We ran r²SCAN on orthorhombic NiMnO2(OH) (space group Cmc21) and found that its incompressibility is 149 GPa.
We ran r2SCAN+U on FeSbO4 (space group I41md) and found that its incompressibility is 206 GPa.
When hexagonal LuHgIn (space group P63mc) is calculated with GGA-PBEsol, the incompressibility is 75 GPa.
When monoclinic Mn7Si3O14 (space group P21) is calculated with r²SCAN, the incompressibility is 119 GPa.
We ran r²SCAN on vacancy-ordered double perovskite Rb2SnCl6 (space group Fm-3m) and found that its incompressibility is 14 GPa.
We ran r²SCAN on OsPt3Si4 (space group Pm) and found that its incompressibility is 205 GPa.
We ran r2SCAN+rVV10 on Sc3SiSe2 (space group P-3m1) and found that its incompressibility is 82 GPa.
When rhombohedral ordered ErTe0.5Se0.5 (space group R3m) is calculated with r2SCAN+rVV10, the incompressibility is 83 GPa.
When hexagonal ThCoSn (space group P-62m) is calculated with r2SCAN+rVV10, the incompressibility is 121 GPa.
We ran r²SCAN on tetragonal Sc2IrO6 (space group P42/mnm) and found that its incompressibility is 195 GPa.
When orthorhombic MgGa2GeN4 (space group Pmn21) is calculated with r²SCAN, the incompressibility is 180 GPa.
When tetragonal Ag2MgGeS4 (space group P-42m) is calculated with r²SCAN, the incompressibility is 61 GPa.